With HSEsol, we obtain for HgAl2Te4 (space group I-4) a calculated band gap of 1.92 eV.

With RPBE, we obtain for C14H3F4 (space group P-6) (compare: mixture) a volume in RPBE of 11.32 Å³ per atom and a formation energy in RPBE of -0.488 eV per atom.

Calculations on CoZn2Sn (space group P4_2/mnm) with r2SCAN+rVV10 yield a net moment of 0.00 μB per atom.

With B3LYP, we obtain for Na2ZrS3 (space group C2/m) an energy of formation of -1.72 eV per atom.

With r²SCAN, we obtain for pyrochlore AgSbO3 a density of 6.76 g/cm³, an energy above competing phases of -53 meV/atom and a cohesive energy of 3.91 eV/atom.

With r²SCAN, we obtain for Cu4MgNiGa2S8 (space group I-4m2) a density of 4.11 g/cm³, an energy above competing phases of 44 meV/atom, a cohesive energy of 3.87 eV/atom and a states at Fermi level of 0.48 per eV per atom.

Calculations on Cu2CdP8 (space group P2_1/c) (temperature: 300) with Boltzmann equation in r2SCAN+rVV10 yield a mean lattice thermal conductivity at 300 K by the Boltzmann equation in r2SCAN of 0.89 W/(m K), a mean width of the phonons, as a share of their frequency, at 300 K by the Boltzmann equation in r2SCAN of 4.74 % and a share of the lattice thermal conductivity that is tunnelling between modes at 300 K by the Boltzmann equation in r2SCAN of 25.66 %.

Calculations on Ag4Sn (space group I4/m) with r2SCAN+rVV10, from the Fermi surface yield a mean plasma frequency of 6.74 eV.

Calculations on Na2CdGeO4 (space group Pmn2_1) with a calculation of effective masses (r2SCAN on HSE06's structure, without spin-orbit coupling) yield a distance from the electrons' edge to the other spin's of 0.00 eV, an electrons' distance to the next band at their edge of 2.83 eV, a holes' least distance to the next band, among the states near their edge of 0.01 eV, a hole mass in the lightest direction of 2.19 mₑ, a hole mass in the heaviest direction of 41.89 mₑ and a distance from the holes' edge to the other spin's of 0.00 eV.

With r2SCANh, of the electrons alone, at long wavelengths, we obtain for PbTa2O6 (space group R-3m) a birefringence of 0.118 and a refractive index of 2.254.

With Boltzmann equation in PET-MAD, on a structure that the potential relaxed and DFT didn't, with Al's mass set to 9, we obtain for Heusler Fe2VAl (temperature: 300, mass of: Al, mass: 9.0) a share of the lattice thermal conductivity that is tunnelling between modes at 300 K by the Boltzmann equation in a learned potential, with one element's mass changed of 0.00 %, a share of the heat-carrying phonons' scattering that is by four-phonon collisions at 300 K by the Boltzmann equation in a learned potential, with one element's mass changed of 21.0 %, a free path beyond which half of the heat is carried at 300 K by the Boltzmann equation in a learned potential, with one element's mass changed of 251.8 nm, a lattice thermal conductivity along a at 300 K by the Boltzmann equation in a learned potential, with one element's mass changed of 202.05 W/(m K), a lattice thermal conductivity along b at 300 K by the Boltzmann equation in a learned potential, with one element's mass changed of 202.05 W/(m K) and a lattice thermal conductivity along c at 300 K by the Boltzmann equation in a learned potential, with one element's mass changed of 202.05 W/(m K).

With r²SCAN, we obtain for CaSiN2 (space group Pna2_1) a hydrostatic piezoelectric coefficient of 2.1 pC/N, a least principal strain coefficient in a field along the polar axis of -7.1 pC/N, a largest piezoelectric shear coefficient of 14.9 pC/N, a largest coupling of a shear thickness vibration of 8.2 % and a sensing figure of a clamped film of 11.4 GV/m.

Calculations on Ca2Zr2B2TeO12 (space group C2) (temperature: 300) with Boltzmann equation in PET-MAD, on a structure that the potential relaxed and DFT didn't yield a share of the lattice thermal conductivity that is tunnelling between modes at 300 K by the Boltzmann equation in a learned potential of 9.42 %, a share of the heat-carrying phonons' scattering that is by four-phonon collisions at 300 K by the Boltzmann equation in a learned potential of 3.6 %, a free path beyond which half of the heat is carried at 300 K by the Boltzmann equation in a learned potential of 29.6 nm, a lattice thermal conductivity along a at 300 K by the Boltzmann equation in a learned potential of 5.76 W/(m K), a lattice thermal conductivity along b at 300 K by the Boltzmann equation in a learned potential of 3.70 W/(m K) and a lattice thermal conductivity along c at 300 K by the Boltzmann equation in a learned potential of 4.18 W/(m K).

With r²SCAN, we obtain for a Ta2VRe2(103) slab (space group I4/mmm) a work function of 4.46 eV.

Calculations on Re2Mn3Be (space group Cmcm) with r²SCAN yield a volume of 12.0 Å³ per atom.

With PBEsol, on the structure from r2SCAN, of the electrons alone, at long wavelengths, we obtain for YWMoO6 (space group P312) a refractive index in PBEsol of 3.343 and a birefringence in PBEsol of 1.317.